{"formula": "orthorhombic Au2K8OSe", "sg": "Cmmm", "xc": "r2SCAN", "formation enthalpy [eV atom⁻¹]": -0.66}
{"formula": "orthorhombic Sb2SnTe4", "sg": "Cmcm", "xc": "r²SCAN+rVV10", "formation enthalpy [eV atom⁻¹]": -0.12, "experiment": "Sb2SnTe4 (R-3m): formation enthalpy = -143.6 kJ/mol (298 K, EMF measurements)"}
{"formula": "monoclinic F6InKRb2", "sg": "P2_1/c", "xc": "r2SCAN", "formation enthalpy [eV atom⁻¹]": -3.00}
{"formula": "orthorhombic Ba5Cd2FSb5", "sg": "Cmcm", "xc": "r²SCAN+rVV10", "formation enthalpy [eV atom⁻¹]": -1.45}
{"formula": "RbCaFe2I8", "sg": "P1", "xc": "r²SCAN+U+rVV10", "formation enthalpy [eV atom⁻¹]": -0.90}
{"formula": "orthorhombic FeMnPt2", "sg": "Cmmm", "xc": "r2SCAN", "formation enthalpy [eV atom⁻¹]": -0.52}
{"formula": "tetragonal AlSc5", "sg": "P4/mmm", "xc": "r2SCAN", "formation enthalpy [eV atom⁻¹]": -0.13}
{"formula": "rhombohedral I6K2RbSc", "sg": "R3", "xc": "r²SCAN+rVV10", "formation enthalpy [eV atom⁻¹]": -1.55}
{"formula": "Ti3NiPd3As4", "sg": "Pm", "xc": "r2SCAN", "formation enthalpy [eV atom⁻¹]": -0.74}
{"formula": "rhombohedral Au3SeTe4Y8", "sg": "R-3m", "xc": "r²SCAN+rVV10", "formation enthalpy [eV atom⁻¹]": -1.36}
{"formula": "trigonal Nb3V2W4", "sg": "P-3m1", "xc": "r2SCAN", "formation enthalpy [eV atom⁻¹]": -0.01}
{"formula": "K5H3Cl2", "sg": "C2/m", "xc": "r²SCAN+rVV10", "formation enthalpy [eV atom⁻¹]": -1.08}
{"formula": "Ba2CdAsP", "sg": "Cmc21", "xc": "r²SCAN+rVV10", "formation enthalpy [eV atom⁻¹]": -1.13}
{"formula": "monoclinic Br6Cs2NpRb", "sg": "P2_1/c", "xc": "r²SCAN+U", "formation enthalpy [eV atom⁻¹]": -2.04}
{"formula": "PuNbO6", "sg": "R-3", "xc": "r²SCAN+U", "formation enthalpy [eV atom⁻¹]": -2.42}
{"formula": "orthorhombic Bi2Ge2Zr5", "sg": "Cmce", "xc": "r2SCAN", "formation enthalpy [eV atom⁻¹]": -0.72}
{"formula": "NaTl2CeBr6", "sg": "P21/c", "xc": "r²SCAN+U", "formation enthalpy [eV atom⁻¹]": -1.66}
{"formula": "tetragonal AlLaOY2", "sg": "P4/mmm", "xc": "r2SCAN", "formation enthalpy [eV atom⁻¹]": -1.44}
{"formula": "hexagonal CuNiO2", "sg": "P6_3/mmc", "xc": "r²SCAN+U", "formation enthalpy [eV atom⁻¹]": -0.89}
{"formula": "rhombohedral AlCu6Pd12", "sg": "R-3", "xc": "r2SCAN", "formation enthalpy [eV atom⁻¹]": -0.19}
{"formula": "Ti6AlBi2", "sg": "P-62m", "xc": "r2SCAN", "formation enthalpy [eV atom⁻¹]": -0.25}
{"formula": "La2Pt7Ga12", "sg": "P-6", "xc": "r2SCAN", "formation enthalpy [eV atom⁻¹]": -0.81}
{"formula": "monoclinic Ir3Se2Te4", "sg": "C2/m", "xc": "r2SCAN", "formation enthalpy [eV atom⁻¹]": -0.30}
{"formula": "rhombohedral GeLa8Sb3Te4", "sg": "R-3m", "xc": "r²SCAN+rVV10", "formation enthalpy [eV atom⁻¹]": -1.68}
{"formula": "Mg6FeVO8", "sg": "Cmmm", "xc": "r²SCAN+U", "formation enthalpy [eV atom⁻¹]": -2.71}
{"formula": "tetragonal Cu2GdLa3O8", "sg": "P4mm", "xc": "r2SCAN", "formation enthalpy [eV atom⁻¹]": -2.87}
{"formula": "tetragonal Bi4HfTi", "sg": "I422", "xc": "r²SCAN+rVV10", "formation enthalpy [eV atom⁻¹]": -0.20}
{"formula": "orthorhombic Al4HfLaNi2", "sg": "Amm2", "xc": "r2SCAN", "formation enthalpy [eV atom⁻¹]": -0.52}
{"formula": "tetragonal InPd14Sb", "sg": "P4/mmm", "xc": "r2SCAN", "formation enthalpy [eV atom⁻¹]": -0.24}
{"formula": "hexagonal AsPd6Sn2", "sg": "P-62m", "xc": "r2SCAN", "formation enthalpy [eV atom⁻¹]": -0.50}
{"formula": "monoclinic AsTe5Ti4", "sg": "C2/m", "xc": "r2SCAN", "formation enthalpy [eV atom⁻¹]": -0.83}
{"formula": "monoclinic Cl8KPu2Rb", "sg": "P2/m", "xc": "r²SCAN+rVV10", "formation enthalpy [eV atom⁻¹]": -2.38}